Q: What does PBEsol on HSE06 geometries give for the (Mn(Ga)–F(i)) defect complex in wurtzite gallium(III) nitride (charge -1, spin 2, about Cs symmetry, nucleus: Ga with 4 N at 1.96 to 2.01 Å and 1 F at 2.04 Å, 3.15 Å from the atom with the most spin, mean of 2 alike)?
A: The ⁶⁹Ga quadrupolar coupling constant CQ is 6.61 MHz and the net spin within the atom's Voronoi cell is 0.006 electrons.